gas-phase reaction Zn(dmap)2 + H2O → Zn(OH)(dmap) + Hdmap, dmap: 1-dimethylamino-2-propoxo by PBE0-D3(BJ) -> imaginary frequency of the transition state (absolute value) 562 cm-1, interatomic distance between oxygen and hydrogen in the transition state, for the bond that breaks 1.151 Å, interatomic distance between zinc and oxygen in the transition state, for the bond that breaks 2.160 Å, TS O-H bond distance (bond being made) 1.279 Å, TS Zn-O bond distance (bond being made) 2.065 Å
gas-phase reaction TiCl3(OiPr) → TiCl3(OH) + propene by PBE0-D3(BJ) -> imaginary frequency of the transition state (absolute value) 682 cm-1, interatomic distance between carbon and hydrogen in the transition state, for the bond that breaks 1.179 Å, interatomic distance between oxygen and carbon in the transition state, for the bond that breaks 2.454 Å, TS O-H bond distance (bond being made) 1.682 Å
gas-phase reaction SiH3OCH(CH3)2 → CH3CHCH2 + SiH3OH by PBE0-D3(BJ) -> imaginary frequency of the transition state (magnitude) 1535 cm-1, C-H separation at the saddle point for the dissociating bond 1.278 Å, C-O separation at the saddle point for the dissociating bond 2.087 Å, O···H distance in the TS geometry (bond making) 1.384 Å
gas-phase reaction TeH(OEt) → TeH2 + MeCHO by PBE0-D3(BJ) -> imaginary frequency of the transition state (absolute value) 1082 cm-1, interatomic distance between carbon and hydrogen in the transition state, for the bond that breaks 1.768 Å, interatomic distance between tellurium and oxygen in the transition state, for the bond that breaks 2.195 Å, TS Te-H bond distance (bond being made) 1.921 Å
the gas-phase reaction Cu(hfac)(vtms) + H2 → CuH(vtms) + Hhfac, hfac: hexafluoroacetylacetonato, vtms: vinyltrimethylsilane by ωB97M-V -> imaginary frequency of the transition state (absolute value) 570 cm-1, transition-state H-H bond length (bond being broken) 1.161 Å, interatomic distance between copper and oxygen in the transition state, for the bond that breaks 3.001 Å, TS O-H bond distance (bond being made) 1.125 Å, TS Cu-H bond distance (bond being made) 1.577 Å
the gas-phase reaction TeMe2 + NH3 → TeMe(NH2) + CH4 by PBE0-D3(BJ) -> imaginary frequency of the transition state (absolute value) 1787 cm-1, interatomic distance between nitrogen and hydrogen in the transition state, for the bond that breaks 1.265 Å, interatomic distance between tellurium and carbon in the transition state, for the bond that breaks 2.768 Å, TS C-H bond distance (bond being made) 1.409 Å, TS Te-N bond distance (bond being made) 2.261 Å
gas-phase reaction SbH2(NCO) → SbH + HNCO by PBE0-D3(BJ) -> imaginary frequency of the transition state (absolute value) 1333 cm-1, interatomic distance between antimony and hydrogen in the transition state, for the bond that breaks 1.870 Å, interatomic distance between antimony and nitrogen in the transition state, for the bond that breaks 2.231 Å, TS N-H bond distance (bond being made) 1.314 Å
the gas-phase reaction TiCl3(NEtMe) → TiCl3(NHMe) + C2H4 by PBE0-D3(BJ) -> imaginary frequency of the transition state (absolute value) 1579 cm-1, interatomic distance between carbon and hydrogen in the transition state, for the bond that breaks 1.277 Å, interatomic distance between nitrogen and carbon in the transition state, for the bond that breaks 2.290 Å, TS N-H bond distance (bond being made) 1.550 Å
gas-phase reaction Al(CH3CH(CH2)CH3)2Cp → AlH(CH3CH(CH2)CH3)Cp + CH3C(CH2)CH3 by PBE0-D3(BJ) -> imaginary frequency of the transition state (magnitude) 587 cm-1, C-H separation at the saddle point for the dissociating bond 1.747 Å, Al-C separation at the saddle point for the dissociating bond 2.132 Å, Al···H distance in the TS geometry (bond making) 1.67 Å
gas-phase reaction V(NMe2)4 + NH3 → V(NH2)(NMe2)3 + HNMe2 by PBE0-D3(BJ) -> imaginary frequency of the transition state (absolute value) 1151 cm-1, interatomic distance between nitrogen and hydrogen in the transition state, for the bond that breaks 1.320 Å, interatomic distance between vanadium and nitrogen in the transition state, for the bond that breaks 2.091 Å, TS N-H bond distance (bond being made) 1.237 Å, TS V-N bond distance (bond being made) 2.188 Å
gas-phase reaction W(NtBu)2(NMe2)2 + SiH4 → W(NtBu)2H(NMe2) + SiH3(NMe2) by PBE0-D3(BJ) -> imaginary frequency of the transition state (absolute value) 204 cm-1, interatomic distance between silicon and hydrogen in the transition state, for the bond that breaks 1.676 Å, interatomic distance between tungsten and nitrogen in the transition state, for the bond that breaks 2.208 Å, TS W-H bond distance (bond being made) 1.903 Å, TS N-Si bond distance (bond being made) 1.924 Å
the gas-phase reaction Ta(O)Et3 → Ta(O)HEt2 + C2H4 by ωB97M-V -> imaginary frequency of the transition state (absolute value) 82 cm-1, interatomic distance between carbon and hydrogen in the transition state, for the bond that breaks 1.998 Å, interatomic distance between tantalum and carbon in the transition state, for the bond that breaks 2.486 Å, TS Ta-H bond distance (bond being made) 1.788 Å
the gas-phase reaction Ni(dmamp)2 + HF → NiF(dmamp) + Hdmamp, dmamp: 1-dimethylamino-2-methyl-2-propoxo by PBE0-D3(BJ) (remark: a ground state's spin is unsure) -> imaginary frequency of the transition state (absolute value) 93 cm-1, interatomic distance between fluorine and hydrogen in the transition state, for the bond that breaks 1.445 Å, interatomic distance between nickel and oxygen in the transition state, for the bond that breaks 2.163 Å, TS O-H bond distance (bond being made) 1.023 Å, TS Ni-F bond distance (bond being made) 2.093 Å
gas-phase reaction As(NEt2)3 + H2O → As(NEt2)2(OH) + HNEt2 by PBE0-D3(BJ) -> imaginary frequency of the transition state (absolute value) 159 cm-1, interatomic distance between oxygen and hydrogen in the transition state, for the bond that breaks 1.497 Å, interatomic distance between arsenic and nitrogen in the transition state, for the bond that breaks 2.081 Å, TS N-H bond distance (bond being made) 1.086 Å, TS As-O bond distance (bond being made) 2.349 Å
gas-phase reaction In(NiPr2)3 → InH(NiPr2)2 + iPrN=CMe2 by PBE0-D3(BJ) -> imaginary frequency of the transition state (absolute value) 804 cm-1, interatomic distance between carbon and hydrogen in the transition state, for the bond that breaks 1.642 Å, interatomic distance between indium and nitrogen in the transition state, for the bond that breaks 2.246 Å, TS In-H bond distance (bond being made) 1.909 Å
gas-phase reaction Ni(CH2CHCH2)Cp → Ni + cyclo[CH(CH2CHCH2)CHCHCHCH] by PBE0-D3(BJ) -> imaginary frequency of the transition state (magnitude) 415 cm-1, shortest Ni-C distance in the transition state (breaking bond) 2.081 Å, longest Ni-C distance in the transition state (breaking bond) 2.176 Å, carbon–carbon distance in the transition state (bond being made) 1.877 Å
the gas-phase reaction Te(SiMe3)2 + NH3 → Te(SiMe3)(NH2) + SiHMe3 by PBE0-D3(BJ) -> imaginary frequency of the transition state (absolute value) 1338 cm-1, interatomic distance between nitrogen and hydrogen in the transition state, for the bond that breaks 1.217 Å, interatomic distance between tellurium and silicon in the transition state, for the bond that breaks 3.306 Å, TS Si-H bond distance (bond being made) 1.978 Å, TS Te-N bond distance (bond being made) 2.155 Å
gas-phase reaction Ir(MeCp)(chd) + NH3 → Ir(NH2)(chd) + MeCpH, chd: 1,3-cyclohexadiene by PBE0-D3(BJ) -> imaginary frequency of the transition state (absolute value) 892 cm-1, interatomic distance between nitrogen and hydrogen in the transition state, for the bond that breaks 1.470 Å, interatomic distance between iridium and carbon in the transition state, for the bond that breaks 3.022 Å, TS C-H bond distance (bond being made) 1.255 Å, TS Ir-N bond distance (bond being made) 2.053 Å
gas-phase reaction MnCp2 + H2O → MnCp(OH) + CpH by PBE0-D3(BJ) (remark: a ground state's spin is unsure) -> imaginary frequency of the transition state (absolute value) 893 cm-1, interatomic distance between oxygen and hydrogen in the transition state, for the bond that breaks 1.378 Å, interatomic distance between manganese and carbon in the transition state, for the bond that breaks 3.200 Å, TS C-H bond distance (bond being made) 1.292 Å, TS Mn-O bond distance (bond being made) 1.971 Å
gas-phase reaction Rh(iPr-amd)3 + H2 → RhH(iPr-amd)2 + HiPr-amd, iPr-amd: N,N'-diisopropylacetamidinato by PBE0-D3(BJ) -> imaginary frequency of the transition state (absolute value) 387 cm-1, transition-state H-H bond length (bond being broken) 0.765 Å, interatomic distance between rhodium and nitrogen in the transition state, for the bond that breaks 2.872 Å, TS N-H bond distance (bond being made) 2.069 Å, TS Rh-H bond distance (bond being made) 2.378 Å
the gas-phase reaction Nb(OEt)5 + HF → NbF(OEt)4 + EtOH by PBE0-D3(BJ) -> imaginary frequency of the transition state (absolute value) 128 cm-1, interatomic distance between fluorine and hydrogen in the transition state, for the bond that breaks 1.046 Å, interatomic distance between niobium and oxygen in the transition state, for the bond that breaks 2.063 Å, TS O-H bond distance (bond being made) 1.337 Å, TS Nb-F bond distance (bond being made) 2.427 Å
gas-phase reaction Si(nPr)Cl3 + HF → SiFCl3 + C3H8 by PBE0-D3(BJ) -> imaginary frequency of the transition state (absolute value) 927 cm-1, interatomic distance between fluorine and hydrogen in the transition state, for the bond that breaks 1.229 Å, interatomic distance between silicon and carbon in the transition state, for the bond that breaks 2.085 Å, TS C-H bond distance (bond being made) 1.307 Å, TS Si-F bond distance (bond being made) 1.869 Å
gas-phase reaction Si(nPr)(OMe)3 → SiH(nPr)(OMe)2 + HCHO by PBE0-D3(BJ) -> imaginary frequency of the transition state (absolute value) 405 cm-1, interatomic distance between carbon and hydrogen in the transition state, for the bond that breaks 1.434 Å, interatomic distance between silicon and oxygen in the transition state, for the bond that breaks 2.266 Å, TS Si-H bond distance (bond being made) 1.610 Å
gas-phase reaction GeMe3(NHEt) → GeHMe3 + HN=CHMe by PBE0-D3(BJ) -> imaginary frequency of the transition state (absolute value) 748 cm-1, interatomic distance between carbon and hydrogen in the transition state, for the bond that breaks 1.375 Å, interatomic distance between germanium and nitrogen in the transition state, for the bond that breaks 2.313 Å, TS Ge-H bond distance (bond being made) 1.758 Å